Simulation summary

We ran SCAN on B1 hafnium(III) nitride (ε_biax = +3.6% in the (111) plane, all other strains zero) and found that its density of states within about 0.2 eV of the Fermi level is 0.313 states/eV per atom and its mean Fermi velocity is 10.53 10⁵ m/s.